Simulation summary

ωB97X-D3(BJ) gives gaseous PbCl⁻ (triplet, anion of: lead monochloride) a zero-point energy of 0.015 eV and a harmonic wavenumber of 235 cm-1. r2SCAN gives the (Ge_Zr + O_i) complex in m-zirconium oxide (lowest-energy configuration for each charge state) (remark: not checked against measurements) a transition level above valence band (+1/0) of 0.60 eV, a pressure coefficient of the transition level's height above the valence band (+1/0) of 55 meV/GPa and a pressure coefficient of the transition level's depth below the conduction band (+1/0) of -54 meV/GPa. HSE06 predicts that interstitial H next to interstitial O in diamond cubic Si (space group Fd-3m) (net spin 0 μB at charge +1 and 1 μB at charge 0) (remark: one charge is never the lowest (negative U); such values missed their lab check) has a relaxation energy (charge +1, from the geometry of charge 0) of 0.09 eV, a Huang Rhys factor (charge +1, from the geometry of charge 0) of 2.9, an effective phonon energy (charge +1, along the +1/0 configuration coordinate) of 30 meV, a relaxation energy (charge 0, from the geometry of charge +1) of 0.05 eV, a Huang Rhys factor (charge 0, from the geometry of charge +1) of 2.6 and an effective phonon energy (charge 0, along the +1/0 configuration coordinate) of 21 meV. rev-vdW-DF2//r2SCAN+rVV10 gives initially clean rutile TiO2(110) with 0.9 adsorbed HF molecules per nm² (simulation cell with a 1.15 nm² cross-section parallel to the surface) (remark: sensitive to the slab's thickness) a shift of the vacuum level from the unmodified surface (against the potential deep in the slab) of 0.00 eV. r2SCAN+rVV10 predicts that the S adatom on Ru(0001) with 1 ML of fcc-site H (surface concentration 0.99E14 cm-2) has a shortest bond from adsorbate S to surface Ru of 2.30 Å. CCSD(T)//PBE0-D3(BJ) gives the gas-phase reaction AlMe2Cl(py) → AlMe2Cl + pyridine (py: pyridine) a bond dissociation enthalpy at 298 K of 127.6 kJ/mol. ωB97M-V/SMD//B3LYP-D4 gives the third transition state in the aqueous cleavage of the Si-Si bond of SiF2-Si on an edge of a ten-atom cage cut from silicon and capped with H, as on a (100) face (a cluster model of silicon) by OH⁻ (3 further explicit waters, etchant at 1 mol/L, associative path; at this point: H transfer) an intrinsic atomic orbital charge on the central Si of 1.65 e and an intrinsic atomic orbital charge on the leaving Si of -0.24 e. r2SCAN+rVV10//rev-vdW-DF2 predicts that HCl adspecies on the Si termination of Mo3Si(110) (remark: the same calculation in rev-vdW-DF2 missed its lab check on binding energies) has a harmonic free energy of adsorption at 10 Pa (200 °C) of 0.67 eV, a harmonic free energy of adsorption at 10 Pa (300 °C) of 0.87 eV and a harmonic free energy of adsorption at 10 Pa (400 °C) of 1.06 eV. scalar-relativistic LDA gives a free pair of neutral phosphorus and rhenium atoms (lowest state found, classical two-body scattering using the repulsive portion of V(R), COM collision energy) (remark: not checked against measurements) a momentum-transfer cross section (at 100 eV) of 3.90 Å², a momentum-transfer cross section (at 300 eV) of 2.45 Å², a momentum-transfer cross section (at 1000 eV) of 1.30 Å² and a momentum-transfer cross section (at 3000 eV) of 0.665 Å². ωB97X-D3(BJ) predicts that gaseous SeCl(NHMe) (name: chloro(methylamido)selenium) has a Hirshfeld charge on the Se atom of 0.16 e, a Hirshfeld charge on the Cl atom of -0.17 e and a Hirshfeld charge on the methylamido ligand of 0.01 e. r2SCAN gives interstitial H in amorphous In-Ga-Zn oxide (In:Ga:Zn = 1:3:2) (charge +1, as a hydroxyl whose O is bonded to Ga at 1.88 Å, Zn at 1.97 Å, Zn at 2.39 Å, with the next O 2.07 Å from H) (remark: a learned potential made the glass; this method's wavenumbers just missed their lab check) a harmonic O-H stretch wavenumber of 3465 cm-1, a O-H bond length of 0.981 Å and a Bader charge of H of 0.62 e. PBE0-D3(BJ) gives gaseous InMe2(NEt2) a dipole moment of 0.67 D, a HOMO energy of -5.63 eV, a theoretical HOMO-LUMO gap of 5.06 eV, a zero-point energy of 548.3 kJ/mol, a standard entropy at 298 K of 487 J/(mol K) and a harmonic wavenumber of the strongest infrared band of 2985 cm-1. r2SCAN+rVV10 gives the etch step (*C)SiH3 + H(g) → *CH + SiH3(g) (H• breaking the last Si-C back bond, from the C side; once the site has reacted with 2 H2) on H-terminated 4H-SiC(0001) (one H per surface Si atom) (computational cell spanning 0.98 nm² in the surface plane) (remark: may include the relief of strain in an etched pit; on the hexagonally stacked one of this polytype's two terraces) a length of the new C-H bond in the product of 1.08 Å. r2SCAN on HSE06 geometries predicts that B on Si's site next to Ge on Si's site in alpha-quartz SiO2 (space group P3221) (charge +1, spin 1, about C1 symmetry, nucleus: Si with 4 O at 1.59 to 1.69 Å, 1.69 Å from the atom with the most spin) (remark: HSE06, which gave the structure, may spread the hole too far; the isotropic part lacks core polarization) has an isotropic ²⁹Si hyperfine coupling a of 11.1 MHz and an axial ²⁹Si hyperfine coupling b (A∥ = a + 2b) of -0.28 MHz. PBEsol predicts that AlN (aluminium nitride) (space group P63mc) (WZ, (10-10)[-12-10] shear loading, other σ_ij = 0) (remark: the same calculation in r2SCAN missed its lab check) has an ideal shear strength (first peak of the true stress) of 16.8 GPa. HSE06 gives the (As_C + V_C) complex in diamond (carbon) (lowest-energy configuration for each charge state) a lowest principal value of the elastic dipole (positive if it expands the crystal) (charge +1, Fermi level at the valence band top) of -14.6 eV, a middle principal value of the elastic dipole (positive if it expands the crystal) (charge +1, Fermi level at the valence band top) of 30.4 eV and a highest principal value of the elastic dipole (positive if it expands the crystal) (charge +1, Fermi level at the valence band top) of 30.4 eV.